Calculated properties

When the surface reaction CH3CH2C_ads → CH3CHC_ads + H_ads on single-crystal Ir(111) is calculated with RPBE//rev-vdW-DF2 (remark: not checked against measurements), the reaction energy (each species adsorbed separately) is 0.26 eV.

When the surface dissociation step Ti(NH3)I* + * → Ti(NH2)I* + H* on N/Ti-terminated TiN(100) is calculated with RPBE//rev-vdW-DF2 (remark: this method puts whole depositions too far uphill), the reaction energy (each species adsorbed separately) is -0.58 eV.

We ran rev-vdW-DF2//r2SCAN+rVV10 on the reaction [C4H8O]H* + Ru(EtCp)2 → [C4H8O]Ru(EtCp)* + EtCpH (Ru(EtCp)2 = bis(ethylcyclopentadienyl)ruthenium) at a full inhibitor layer of butanal (bound by butanal + H* → C4H9O*; 3.0 per nm²), less one molecule per cell, on hydroxylated monoclinic ZrO2(-111) facet bearing 4.5 bridging OH groups per square nanometer (1.33 nm² surface unit cell) (remark: not checked against measurements) and found that its reaction energy (from the separated reactants to the adsorbed products) is 1.27 eV.

When the surface reaction HCN_ads → CN_ads + H_ads on single-crystal Ru(10-11) is calculated with RPBE//rev-vdW-DF2 (remark: not checked against measurements), the reaction energy (each species adsorbed separately) is -0.34 eV.

We ran RPBE//rev-vdW-DF2 on Al(N(CH3)2)2Cl* dissociation to Al(N(CH3)2)Cl* + N(CH3)2* on the Al/Sc termination of Al3Sc(111) (remark: this method puts whole depositions too far uphill) and found that its reaction energy (each species adsorbed separately) is 0.01 eV.

When the surface reaction SiCH2CHCH2_ads → CH2CHCH2_ads + Si_ads on NiSi(111) terminated by both Ni and Si atoms is calculated with optB88-vdW//rev-vdW-DF2 (remark: not checked against measurements; a pose that displaces a surface atom is lower), the reaction energy (each species adsorbed separately) is -0.88 eV.

When Al(CH3CH(CH2)CH3)F(ad) dissociation to Al(CH3CH(CH2)CH3)(ad) + F(ad) over RhAl(110) (Al/Rh termination) is calculated with optB88-vdW//rev-vdW-DF2 (remark: this method puts whole depositions too far uphill), the reaction energy (each species adsorbed separately) is 0.70 eV.

When SiH2OC(CF3)(CHC(CF3)(O))* → hfac* + SiH2* on Rh(211) (hfac: hexafluoroacetylacetonate) is calculated with RPBE//rev-vdW-DF2 (remark: not checked against measurements), the reaction energy (each species adsorbed separately) is -0.55 eV.

We ran rev-vdW-DF2//r2SCAN+rVV10 on the reaction GaCl3 → GaCl2* + Cl* on amorphous Al2O3 surface bearing 7.2 OH groups per nm² (1.11 nm² surface unit cell) (remark: not checked against measurements; one patch of a glass that a learned potential made; other bonds change too; the slab has a lower form) and found that its reaction energy (from the separated reactants to the adsorbed products) is -1.54 eV.

We ran r2SCAN+rVV10 on the reaction Hf(NEtMe)4 → C12H31HfN4* + H* (by C-H scission; Hf(NEtMe)4 = tetrakis(ethylmethylamido)hafnium) at a full inhibitor layer of pyridine (bound by pyridine → C5H4N* + ½ H2; 4.7 per nm²) on bare Cu(111) (1.48 nm² cell) (remark: not checked against measurements; the inhibitors move aside, over an unknown barrier) and found that its reaction energy (from the separated reactants to the adsorbed products) is 1.56 eV.

We ran r2SCAN+rVV10 on the reaction [C5H7O2]* + HfCl4 → Cl* + [C5H7O2]HfCl3* at a full inhibitor layer of acetylacetone (enol) (bound by Hacac → C5H7O2* + ½ H2; 2.7 per nm²), less one molecule per cell, on bare (0001) face of cobalt (1.47 nm² surface unit cell) (remark: not checked against measurements) and found that its reaction energy (from the separated reactants to the adsorbed products) is -2.27 eV.

When the bond scission of adsorbed SiCl2SiCl3 that gives SiCl3* and SiCl2* on the Si-terminated (10-12) surface of NbSi2 is calculated with r2SCAN+rVV10//rev-vdW-DF2 (remark: not checked against measurements), the reaction energy (each species adsorbed separately) is -0.32 eV.

When cleavage of iodine from surface-bound SiH2I, with SiH2 and I both staying adsorbed, on TaSi2(10-12) terminated by silicon is calculated with RPBE//rev-vdW-DF2 (remark: not checked against measurements; the surface itself rearranges), the reaction energy (each species adsorbed separately) is -0.42 eV.

When the reaction C2H2(g) → C2H2* (addition to dangling bonds; one C atom bonds to each site) at two neighbouring rebonded atoms at a step's foot (bare Si and bare Si) on stepped silicon (001)-(2×1) surface, rebonded SB edge structure, all other surface sites capped by H (surface cell area 4.73 nm²) is calculated with HSE06-D3(BJ)//r2SCAN+rVV10 (remark: not checked against measurements), the reaction energy (from the separated reactants to the product) is -3.41 eV.

We ran r2SCAN+rVV10 on the reaction In (adatom) + Ga (top layer) → In (top layer) + Ga (adatom) (an adatom's exchange into the top layer) on GaN(11-20) clean surface (surface cell area 1.14 nm²) (remark: not checked against measurements) and found that its reaction energy is 1.30 eV.

When the reaction Mo(CO)6 → Mo(CO)5* + CO* at a full inhibitor layer of trimethoxy(phenyl)silane (bound by SiPh(OMe)3 → SiC9H13O3* + ½ H2; 1.3 per nm²) on bare (110) face of molybdenum (1.54 nm² surface unit cell) is calculated with r2SCAN+rVV10 (remark: not checked against measurements), the reaction energy (from the separated reactants to the adsorbed products) is -3.90 eV.

We ran r2SCAN+rVV10 on the etch step *AlH2 + *H → AlH3(g) (the Al is an adatom, and takes H from the terrace) on Al(111) at a terrace loading of 3.6 H/nm² (surface unit cell of 1.10 nm²) (remark: not checked against measurements) and found that its reaction energy (to the separated products) is 0.89 eV, its reaction energy (to the adsorbed products, before desorption) is -0.47 eV, its desorption energy of the gaseous product is 1.36 eV, its reaction energy (to the adsorbed product in its lowest form found) is -0.56 eV and its desorption energy of the gaseous product (from its lowest adsorbed form found) is 1.46 eV.

We ran rev-vdW-DF2//r2SCAN+rVV10 on the reaction Ru(tmm)(CO)3 → Ru(CO)3* + tmm* (Ru(tmm)(CO)3 = tricarbonyl(trimethylenemethane)ruthenium) on clean (001) surface of C54-type TiSi2 (1.57 nm² surface unit cell) (remark: not checked against measurements; the slab has a lower form) and found that its reaction energy (from the separated reactants to the adsorbed products) is -3.87 eV.

We ran optB88-vdW//r2SCAN+rVV10 on the reaction O-H* + Hf(NEtMe)4 → O-Hf(NEtMe)3* + HNEtMe (Hf(NEtMe)4 = tetrakis(ethylmethylamido)hafnium) at a full inhibitor layer of bis(dimethylamino)dimethylsilane (bound by SiMe2(NMe2)2 + H* → SiC4H12N* + C2H7N; 2.1 per nm²) on amorphous SiO2 surface bearing 4.1 OH groups per nm² (1.45 nm² surface unit cell) (remark: not checked against measurements; one patch of a glass that a learned potential made; the slab has a lower form) and found that its reaction energy (from the separated reactants to the adsorbed products) is -1.19 eV and its reaction energy (from the separated reactants to the separated products) is -1.03 eV.

When the reaction Si2Cl6* → SiCl2SiCl3* + Cl* on Co/Si-terminated CoSi(100) is calculated with r2SCAN+rVV10//rev-vdW-DF2 (remark: not checked against measurements; an adsorbate has partly split; the slab's lower magnetic state isn't used), the reaction energy (each species adsorbed separately) is -1.06 eV.

We ran r2SCAN+rVV10//rev-vdW-DF2 on WOI3_ads → WOI2_ads + I_ads on silicon-terminated tetragonal WSi2(112) (remark: this method puts whole depositions too far uphill; the surface itself rearranges) and found that its reaction energy (each species adsorbed separately) is -0.64 eV.

We ran ωB97M-V//r2SCAN+rVV10 on the reaction Hf(NMe2)4 → HfC8H24N4(H)* (in which the surface's O-H bond parts, with what it took from the surface in brackets; Hf(NMe2)4 = tetrakis(dimethylamido)hafnium) at a full inhibitor layer of butylamine (bound by BuNH2 + OH* → C4H10N* + H2O; 4.2 per nm²) on amorphous HfO2 surface bearing 6.7 OH groups per nm² (1.19 nm² surface unit cell) (remark: not checked against measurements; a product has no bond to the surface, and might desorb; one patch of a glass that a learned potential made) and found that its reaction energy (from the separated reactants to the adsorbed products) is 0.01 eV.

When HI* dissociation to H* and I* on the Si-terminated NiSi2(111) surface is calculated with RPBE//rev-vdW-DF2 (remark: not checked against measurements), the reaction energy (each species adsorbed separately) is -1.32 eV.

We ran r2SCAN+rVV10//rev-vdW-DF2 on the reaction CuCl* → Cu* + Cl* on Al-terminated θ-CuAl2(001) precovered with 2.7 Al per nm² (1.46 nm² cell) (remark: this method puts whole depositions too far uphill; the surface itself rearranges; an adsorbed state may be short-lived) and found that its reaction energy (each species adsorbed separately) is -0.40 eV.